Computed values

Crystal, Space group, Case, Theory, Remark, Result
FePt2Ga, #139, +2% uniaxial strain along [001], OFR2, -, density of states within about 0.2 eV of the Fermi energy 0.394 states/eV per atom; average Fermi velocity 5.603 10⁵ m/s; DOS spin polarization near EF -35.08 %; maximum atom-resolved spin moment 2.995 μB
Mn2NiMoO6, #146, at 6 GPa, DFT (r2SCAN), doubtful, density of states within about 0.2 eV of the Fermi energy 0.415 states/eV per atom; maximum atom-resolved spin moment 4.193 μB
Ba2YZrO6, #12, +2.25% biaxial strain in the (010) plane, OFR2, -, density of states within about 0.2 eV of the Fermi energy 0.986 states/eV per atom
lanthanum monogermanide, #63, -, HISS, -, density of states within about 0.2 eV of the Fermi energy 0.590 states/eV per atom; average Fermi velocity 3.945 10⁵ m/s; polycrystalline shear modulus in the Voigt-Reuss-Hill approximation 48.67 GPa; VRH-averaged elastic modulus E 119.1 GPa; VRH Poisson's ratio 0.223; isotropic aggregate VP 4.570 km/s
Fe2AgSe2, #139, on the lattice of Fe2TlSe2, revTPSS, -, density of states within about 0.2 eV of the Fermi energy 0.438 states/eV per atom; DOS spin polarization near EF 27.93 %; maximum atom-resolved spin moment 2.779 μB
IrCo3, #221, -, DFT-LDA, doubtful, density of states within about 0.2 eV of the Fermi energy 1.453 states/eV per atom; DOS spin polarization near EF 3.06 %
TiTa2Mo5, #139, +0.8% uniaxial strain along [110], DFT (r2SCAN), -, density of states within about 0.2 eV of the Fermi energy 0.771 states/eV per atom; elastic strain energy 0.407 meV/atom; uniaxial tensile stress (negative in compression) 1.279 GPa
EuMnAlIn2, #123, -, PBEsol+SOC, -, density of states within about 0.2 eV of the Fermi energy 1.018 states/eV per atom; maximum atom-resolved spin moment 6.583 μB; largest magnitude of the atomic orbital moment μL 0.233 μB